Computed values

At the r2SCAN level, Al3Co2Rh (space group Cmmm) shows a volume of 12.0 A^3/atom. At the AM05 level, N2TaW (space group Cmc2_1) shows a volume of 10.3 A^3/atom. At the PBEsol level, BaPtSnSi2 (space group I4mm) shows a volume of 21.6 A^3/atom. At the r2SCAN level, VMoSi2C4 (space group P3m1) (at 4 GPa) shows a volume of 11.1 A^3/atom. At the r2SCAN level, MoNbRu4Ti2 (space group P4/mmm) shows a volume of 14.9 A^3/atom. According to MACE-MPA-0+D3(BJ) (machine-learned potential), ordered Mg0.25Cd0.75O (space group P-43m) (+0.75% strain applied along the [110] axis) has a volume of 15.3 A^3/atom. According to HSE06, As2Ga2InN (space group Imm2) has a volume of 20.0 A^3/atom. At the EAM (force field) level, Mo3TaTi2 (space group Cmm2) shows a volume of 16.6 A^3/atom. At the MEAM (force field) level, CSi3 (space group P-6m2) ((0001) plane strained biaxially by +2.25%) shows a volume of 15.8 A^3/atom. According to rev-vdW-DF2, Ag2BaSn (space group R-3m) has a volume of 29.1 A^3/atom. According to mBEEF, AlAuIrZr (space group F-43m) has a volume of 16.6 A^3/atom. At the r2SCAN level, In4AsSb3 (space group Pmm2) (-1% biaxial strain in the (001) plane) shows a volume of 33.2 A^3/atom.